Calculated properties

[hybrid DFT (HSE06)] ZrHfO₄ (space group No. 7), N–W complex (N_O–W_Hf), polar orthorhombic phase, Hf and Zr in alternate (001) planes, charge -1, spin 1, on the O site with 2 Hf and 2 Zr at a mean 2.19 Å, about C1 symmetry, nucleus: Zr with 6 O at 2.07 to 2.27 Å and 1 N at 2.09 Å, 3.4 Å from the atom with the most spin (remark: hardly checked against measurements for such a metal; the isotropic part is numerically unsure by about 3 MHz; the isotropic part lacks core polarization): ⁹¹Zr isotropic hyperfine coupling constant = -4.42 MHz
[hybrid DFT (HSE06)] In on Si's site with added H near the interface of pseudomorphic Si0.75Ge0.25 on Si(001), 3.4 Å into the Si from interface 1 (remark: one site in one model; the passivant doesn't stay bonded at the defect; not checked against measurements): binding energy Eb referenced to an isolated H atom, positive for a bound state, with the defect charge unchanged at -1 = 0.35 eV
[r2SCAN+rVV10] HfO₂ in the tetragonal P42/nmc structure with Mg replacing 6.25% of the cations, charge-balanced by vacancies on 3.12% of the O sites, in-plane lattice fixed to the polar phase's (111) plane at -2% biaxial strain, most stable orientation of this phase, one Hf₃₀Mg₂O₆₂ special quasirandom structure (remark: this method missed its lab check; the tetragonal cell is distorted, and is tetragonal only on average): ΔE vs. polar Pca21 film = 1.7 meV per formula unit
[DFT (r2SCAN)] a-InZnO (In:Zn = 1:3), O atom (bonded to 2 In and 2 Zn; 3.31 Å from the defect) at an O vacancy holding one H (charge -1; as H on metal; the missing O was bonded to 3 In and 1 Zn; nearest metals Zn at 1.8 Å, In at 1.9 Å, Zn at 2.0 Å, In at 2.8 Å and In at 3.7 Å) (remark: such values missed their lab check; a learned potential made the glass; it may ionize in a larger cell; metals trap two of the electrons, and in HSE06 such forms are almost never as stable as charge +1; includes a lasting rearrangement of the glass): NQCC C_Q for ¹⁷O = 3.10 MHz, quadrupolar asymmetry = 0.19
[LAK on r2SCAN geometries] amorphous Ga2O3, O atom (bonded to 3 Ga; 2.90 Å from the defect) at an O vacancy (charge +2; the missing O was bonded to 3 Ga; nearest metals Ga at 2.1 Å, Ga at 2.1 Å, Ga at 2.2 Å, Ga at 3.1 Å and Ga at 3.1 Å) (remark: such values missed their lab check; a learned potential made the glass): NQCC C_Q for ¹⁷O = 6.55 MHz
[DD-PBE0 on HSE06 geometries] rutile SnO2 (space group P42/mnm), Au on Sn's site, charge -1, spin 1, about D2h symmetry, nucleus: O with 3 Sn at 2.04 to 2.08 Å, 4.7 Å from the atom with the most spin, mean of 2 alike (remark: the ground state is unsure): ¹⁷O Fermi contact term = -7.63 MHz, ¹⁷O anisotropic hfi parameter (A∥ − a)/2 = -1.09 MHz, nuclear quadrupole coupling constant of ¹⁷O = 6.47 MHz, spin-up minus spin-down electron count in the atom's Voronoi cell = 0.013 electrons
[B3LYP-D4/C-PCM] second transition state in the aqueous cleavage of the Si-N bond of Si(NHSiH3)(OH)2-NHSiH3 (a cluster model of silicon nitride) by F⁻ with NH4⁺, 3 further explicit waters, etchant at 1 mol/L, its parts already together, associative path; at this point: H transfer: r(Si–N_leaving) = 1.882 angstrom, imaginary frequency magnitude = 1072 cm^-1
[hybrid DFT (HSE06)] α-Al₂O₃ (space group No. 167), Ni replacing Al (Ni_Al), charge -1, spin 1, about C3 symmetry, nucleus: Al with 6 O at 1.83 to 2.01 Å, 2.76 Å from the atom with the most spin, mean of 3 alike: ²⁷Al quadrupolar coupling constant = 1.70 MHz, η_EFG = 0.48, spin-up minus spin-down electron count in the atom's Voronoi cell = -0.001 electrons
[PBE0-D3(BJ) on r2SCAN+rVV10 geometries] carbon-doped oxide (SiCOH) with one CH3 per Si (amorphous Si₂₂C₂₂O₃₃H₆₆ model), reaction Si-O + CH3OH → Si-OCH3 + H-O of one molecule with one Si-O bond, reaction at the bond whose TS lies lowest of those examined (remark: barely checked against measurements; the glass is a bond-switching model; probably about 0.2 eV too low, to judge by coupled cluster on molecules): energy barrier relative to the most stable pre-reaction complex at the bond = 1.58 eV
[r2SCAN+rVV10] amorphous SiO₂ (OH/Si = 1/6, modeled as Si₃₆O₇₅H₆), reaction Si-O + CH3OH → Si-OCH3 + H-O of one molecule with one Si-O bond, one bond selected for low ETS, r = 1.63 Å, CN(attacked Si) = 4 O, CN(leaving O) = 2 Si, θ(Si–O–Si) = 136° (remark: this method missed its lab check on reaction energies; the glass is a bond-switching model): ΔrG at 25 °C and gas partial pressures of 1 bar each = 0.39 eV, ΔrG at 400 °C and gas partial pressures of 1 bar each = 1.02 eV, ΔrG at 900 °C and gas partial pressures of 1 bar each = 1.80 eV
[hybrid DFT (HSE06)] c-Si, Au–In complex (Au_Si–In_Si), charge -1, spin 1/2, about Cs symmetry, nucleus: Si with 3 Si at 2.32 to 2.35 Å and 1 Au at 2.35 Å, 4.13 Å from the atom with the most spin: spin-up minus spin-down electron count in the atom's Voronoi cell = 0.007 electrons, s-orbital spin population in the atom's PAW sphere = -0.003 electrons, atomic p spin population ρp (PAW sphere) = -0.005 electrons, integrated d spin density inside the atomic PAW sphere = 0.005 electrons
[r2SCAN on rescaled PBEsol geometries] Co (space group No. 194), unsupported 0.79-nm-thick nanosheet with (0001) faces, made, slab of 4 atomic layers, ordered F adlayer (9.6 atoms/nm²) on the top surface, 300 K, transport along [11̄00] (remark: not checked against measurements; a lower magnetic state may have been missed): ballistic conductance per unit width at E − EF = -0.2 eV = 9.64 G₀/nm, ballistic conductance per unit width at E − EF = -0.1 eV = 9.49 G₀/nm, ballistic conductance per unit width at E − EF = +0.1 eV = 9.19 G₀/nm, ballistic conductance per unit width at E − EF = +0.2 eV = 9.73 G₀/nm
[DFT (r2SCAN)] Al replacing Ga near the interface of an amorphous Al₂O₃ layer on amorphous InGaZnO₄, site in the amorphous InGaZnO₄ film, 1.1 Å off interface 1, CN = 4 (O) (remark: one site in one model; shallow levels aren't counted): equilibrium trap charge state with EF at Ev of a-InGaZnO₄ = 1 e, stable charge state at the CBM of amorphous InGaZnO₄ = 0.00 e
[r2SCAN+rVV10] θ-phase TaN(0001) with one monolayer of NH occupying the lattice sites of the next N layer, reaction N-Ta(NMe2)4* + H → N-Ta(NMe2)3(NMeCH2)* + H2 (hydrogen abstraction by a radical; following N-H* + Ta(NMe2)5 → N-Ta(NMe2)4* + HNMe2; the grafted Ta is bonded to one N of the surface), surface cell area 0.89 nm² (remark: not checked against measurements): activation barrier relative to the adsorbed state = 0.01 eV
[DFT (r2SCAN)] W (space group No. 223), C at a vacancy trap site, lowest-energy W site, thermal-equilibrium vacancies, p(CH₄) = p(H₂) = 1 bar, no compound formed (remark: not checked against measurements): log10 of the carbon solubility (atoms per host atom) at 100 °C = -59.1, log10 of the carbon solubility (atoms per host atom) at 400 °C = -30.0, log10 of the carbon solubility (atoms per host atom) at 800 °C = -16.3
[harmonic transition-state theory on optB88-vdW//rev-vdW-DF2] TaBr₅* + Si* → TaBr₄* + SiBr* on Si-terminated TaSi₂(101̄2) with a Si precoverage of 11.8 per nm², 1.53 nm² surface supercell (remark: the same calculation in rev-vdW-DF2 missed its lab check on clean surfaces' barriers; the surface itself rearranges; may be too fast, as any rise to the separated fragments isn't counted): 200 °C forward rate constant per site at unit coverages, log10(k/s⁻¹) = 5.7, 300 °C forward rate constant per site at unit coverages, log10(k/s⁻¹) = 7.0, 400 °C forward rate constant per site at unit coverages, log10(k/s⁻¹) = 7.9
[r2SCAN on HSE06 geometries] monoclinic ZrO2 (space group P21/c), C on O's site next to Ga on Zr's site, charge 0, spin 1/2, on the O site with 3 Zr at a mean 2.09 Å, about C1 symmetry, nucleus: O with 4 Zr at 2.13 to 2.36 Å, 2.81 Å from the atom with the most spin (remark: this charge is never the stable one): nuclear quadrupole coupling constant of ¹⁷O = -1.12 MHz, spin-up minus spin-down electron count in the atom's Voronoi cell = 0.018 electrons
[r2SCAN+rVV10//rev-vdW-DF2] the reaction (CH3)2NNH2* → N(CH3)2* + NH2* on Rh(111) precovered with 3.0 PF3 per nm², 1.01 nm² cell (remark: the same calculation in rev-vdW-DF2 missed its lab check on clean surfaces' barriers; the layer rearranges into a higher form than its reference, and a lower one may exist; any barrier to entering the layer is left out; the slab's lower magnetic state isn't used): transition-state energy relative to the gas-phase reactant = -1.50 eV
[transition-state theory with Eckart tunneling on r2SCAN-D4//ωB97X-D3(BJ)] vapor-phase ligand metathesis of AlH(CH₃)₂ with SiCl(CH₃)₃ giving AlH(CH₃)Cl and Si(CH₃)₄ (remark: not checked against measurements): log₁₀[k∞(100 °C)/(cm³ molec⁻¹ s⁻¹)] = -27.0, log₁₀[k∞(200 °C)/(cm³ molec⁻¹ s⁻¹)] = -24.6, log₁₀[k∞(300 °C)/(cm³ molec⁻¹ s⁻¹)] = -23.0, log₁₀[k∞(400 °C)/(cm³ molec⁻¹ s⁻¹)] = -21.8
[r2SCAN ΔSCF on HSE06 geometries] amorphous HfO2 on amorphous SiO2, Si atom (bonded to 3 O at 1.67 to 1.70 Å and 1 Hf at 2.79 Å; 2.8 Å from the defect's centre; 0.9 Å into the amorphous SiO2 from the interface) at an O vacancy with added H (charge -1; 1.6 Å into the amorphous HfO2 from the interface) in a stack (remark: atoms' shifts narrowly missed their lab check; one small model of the interface; includes a wider rearrangement of the stack; atoms move off their sites; the frozen core made Si's shifts 12% too large in test molecules): Si 2p CLS vs. the same atom with the defect absent = -1.77 eV
[binary-encounter-Bethe (BEB) theory on G0W0 levels//ωB97X-D3(BJ)] gaseous RuF3Cl, name: chlorotrifluororuthenium (remark: not checked against measurements; a ground state's spin is unsure): electron-impact total ionization cross section (TICS) at 200 eV = 9.86 Å², electron-impact total ionization cross section (TICS) at 500 eV = 6.30 Å², electron-impact total ionization cross section (TICS) at 1000 eV = 3.95 Å²
[rev-vdW-DF2] CHOH adsorbed on Ru(10-15) precovered with 1.2 dmpd per nm², 1.69 nm² cell, dmpd: 2,4-dimethylpentadienyl (remark: this method missed its lab check on clean surfaces; the clean surface's cell may differ in width): change in adsorption energy relative to the clean surface (positive = weaker binding) = -0.06 eV
[r2SCAN on r2SCAN+rVV10 geometries] bare AlN(10-10), O atom (bonded to C; one of 2 alike) of intact adsorbed W(CO)6, coverage 1.08 per nm² (remark: at best metastable, as a reacted form is lower; a bond of the surface opens): initial-state Bader charge of O (no core hole) = -1.14 e, q_Bader(O) with the core hole (hole charge included) = -0.68 e, screening electrons gained by the adsorbate with the core hole (Bader count, which overstates charge transfer) = 0.27, spread of the O 1s initial-state shifts across like atoms (highest minus lowest) = 0.12 eV
[optB86b-vdW] antiparallel bilayer of H-WTe2 on GaS sliding from AbbA BaB to AbbA CbC stacking, stacking notation starts at the bottom, capitals mark anions, common in-plane lattice imposed on the layers (remark: not checked against measurements; sensitive to the choice of valence shells): interlayer binding energy (in AbbA BaB stacking) = 21.63 meV/Å², sliding barrier out of AbbA BaB stacking = 21.85 meV per unit cell, sliding barrier per area (out of AbbA BaB stacking) = 1.992 meV/Å², sliding barrier (out of AbbA CbC stacking) = 7.47 meV per unit cell, peak interlayer shear stress (out of AbbA BaB stacking) = 417 MPa
[HISS] near-interface N_O plus H in an a-Al₂O₃/a-InGaZn₄O₇ stack, 6.4 Å into the a-InGaZn₄O₇ from interface 1 (remark: one site in one model; shallow levels aren't counted; includes a wider rearrangement of the stack; a more oxidized form may be more stable): equilibrium trap charge state with EF at Ev of a-InGaZn₄O₇ = 6 e
[harmonic transition-state theory on optB88-vdW//rev-vdW-DF2] Cl atom transfer from adsorbed AlCl₂ to the Al-terminated Ni₂Al₃(101̄1) surface, leaving AlCl* (remark: the same calculation in rev-vdW-DF2 missed its lab check on barriers): log10 k_fwd (s⁻¹) at 200 °C = 10.4, log10 k_fwd (s⁻¹) at 300 °C = 10.7, log10 k_fwd (s⁻¹) at 400 °C = 11.0, log10 of the reverse rate constant in s⁻¹ at 300 °C, per site at unit coverages = 6.6
[ωB97M-V/C-PCM//B3LYP-D4] aqueous cleavage of the Si-O bond of Si(C(CH3)3)(CH3)2-OSiH3 (a cluster model of a silylated oxide or low-k film) by water (helped by H3PO4), with 3 extra water molecules treated explicitly, 1 mol L⁻¹ etchant, direct pathway involving no adduct (remark: this method missed its lab check): ΔGRC relative to isolated reactants (T = 25 °C) = 35.6 kJ/mol, Gibbs free energy of the transition state (Si–O formation, Si–O cleavage and 2 H transfers) relative to the separated reactants at 25 °C = 131.2 kJ/mol, product-complex free energy at 25 °C, referenced to the free reactants = 41.4 kJ/mol
[r2SCAN on HSE06 geometries] ZrSiO₄ (space group No. 141), N–N complex (N_O–N_O), charge -1, spin 1/2, about C1 symmetry, nucleus: Zr with 7 O at 2.12 to 2.35 Å and 1 N at 2.19 Å, 4.77 Å from the atom with the most spin (remark: this charge is never the stable one): quadrupolar coupling constant of ⁹¹Zr = 18.7 MHz, spin-up minus spin-down electron count in the atom's Voronoi cell = 0.012 electrons
[r2SCAN+rVV10 on rescaled r2SCAN geometries] NiSi₂ (space group No. 225), interstitial H atom (Hᵢ), energetically most favorable site, gaseous H₂ as the H reservoir (remark: not checked against measurements): dissolution energy neglecting zero-point vibrations = 1.66 eV, solution energy including r2SCAN zero-point energy = 1.66 eV
[HSE06 ΔSCF on r2SCAN+rVV10 geometries] clean m-HfO₂(001), surface Hf atom (bonded to 5 O, and to N of the adsorbate; 0.8 Å below the adsorbate-free surface's top heavy atom) beside intact adsorbed NH3, 0.95 nm⁻² coverage (remark: its lab check passed, but had no case like this; the surface is metastable, as it has a lower form; less sure for a transition metal in a compound): Hf 4f7/2 binding energy shift relative to the substrate peak = 0.02 eV
[rev-vdW-DF2 on r2SCAN+rVV10 geometries] amorphous LaAlO3, reaction Al-O + NH3 → Al-NH2 + H-O of one molecule with one Al-O bond, at one 1.81 Å bond picked as typical, with the attacked Al bonded to 4 O, and the leaving O to 2 Al and 2 La at angles of 94°, 97° and 158° to the bond (remark: barely checked against measurements; a learned potential made the glass; other bonds change too; probably about 0.2 eV too low, to judge by coupled cluster on molecules; the search is unsure in glasses with a metal; the attacked bond doesn't fully break): reaction barrier measured from the free molecule and the empty glass = 2.27 eV
[TASK] single oxygen vacancy near the interface between (100)-oriented orthorhombic Hf₀.₅Zr₀.₅O₂ and the amorphous Al₂O₃ beneath it, site in the amorphous Al₂O₃ film, 4.2 Å off interface 1, CN = 3 (Al) (remark: one site in one model; a metastable level in HSE06; the same calculation in HSE06 missed its lab check): ε(+1/0) − E_VBM (orthorhombic Hf₀.₅Zr₀.₅O₂) = 3.44 eV